Q: What does r2SCAN give for Al4CO4 (aluminum tetraoxycarbide) in Cmc21, No. 36?
A: The bulk modulus B is 138 GPa.